First-principles data

Compound & Symmetry & Case & Theory & Theoretical highest occupied to lowest unoccupied eigenvalue gap [eV] \\
\hline
hexagonal tungsten disilicide & P6222 & platinum atom occupying a silicon lattice site (Pt_Si), 1 out of 18 & HSE & 0.000 \\
InGa6As6Sb & Cm & Cd substituting for Ga (site 5 of 6), 1 in 18 & DFT-LDA & 0.000 \\
orthorhombic In6P2AsSb3 & Pmm2 & neutral native indium interstitial (In_i), simulation box of 24 atoms & DFT-LDA & 0.000 \\
cubic barium disilicide & - & titanium atom occupying a barium lattice site (Ti_Ba), 1 out of 8 & SOGGA11 & 0.000 \\